Within BEEF-vdW, tetragonal La₄CoIr₃Ge₄ (space group I4̄2m, No. 121) (remark: doubtful: it includes the strain energy of another functional's geometry) is found to have a mixing enthalpy with respect to P4/nmm LaCoGe and P4/nmm LaIrGe of 0.223 meV atom⁻¹.